DFT results

Task: estimate the GGA-PBEsol result for B3AlN2As2 (Pm).
Answer: min. optical phonon freq. at Γ (imag. as negative) -280.8 cm^-1

Task: estimate the GGA-PBEsol result for YGe2TaO8 (No. 119) (uniaxial strain ∥ [001]: +3%) (remark: doubtful).
Answer: average electron effective mass 0.45 m0

Task: estimate the GGA-PBEsol result for the manganese platinum nickel nitride Mn2PtNiN (No. 123) (pressure: 10 GPa).
Answer: single-crystal elastic constant C13 178.1 GPa, single-crystal elastic constant C33 477.3 GPa, single-crystal elastic constant C44 96.12 GPa, largest local magnetic moment (spin contribution) 2.312 μB, isotropic Poisson ratio (VRH) 0.317 and polycrystalline longitudinal sound velocity 5.575 km/s

Q: What does PBEsol+DMFT give for intermetallic RhSn (No. 62) (-1.2% (100) biaxial strain)?
A: The largest long-lived d-shell local moment in the paramagnetic state is 0.026 μB, the max. instantaneous d moment is 1.131 μB and the quasiparticle mass enhancement is 1.067.